DFT results

crystal & space group & system & theory & remark & result \\
\hline
zircon-type HfSiO$_{4}$ & - & $\mathrm{v_{O}}$-$\mathrm{v_{O}}$ pair, defect charge of -2 & r²SCAN & such values missed their lab check, which had only other elements; the frozen core may make Hf's shifts 10 to 20% too large & initial-state Hf 4f core-level binding energy shift relative to the pristine crystal for an atom 1.3 Å from the defect center -1.94 eV; initial-state Hf 4f core-level binding energy shift relative to the pristine crystal for an atom 2.8 Å from the defect center -0.41 eV; initial-state Hf 4f core-level binding energy shift relative to the pristine crystal for an atom 3.5 Å from the defect center -1.29 eV \\
monoclinic HfO$_{2}$ & - & $\mathrm{Ta_{Hf}}$-$\mathrm{Ba_{Hf}}$ pair, defect charge of -1 & r²SCAN & such values missed their lab check, which had only other elements & initial-state Hf 4f core-level binding energy shift relative to the pristine crystal for an atom 3.7 Å from the defect center -0.42 eV; initial-state Hf 4f core-level binding energy shift relative to the pristine crystal for an atom 4.4 Å from the defect center -0.09 eV \\
HfZrO$_{4}$ & Pc & $\mathrm{Y_{Zr}}$-$\mathrm{La_{Hf}}$ pair, defect with net charge 0 in the polar orthorhombic polymorph, (001) planes occupied alternately by hafnium and zirconium & r²SCAN & such values missed their lab check, which had only other elements; the frozen core may make Hf's shifts 10 to 20% too large & initial-state Hf 4f core-level binding energy shift relative to the pristine crystal for an atom 3.0 Å from the defect center -0.02 eV \\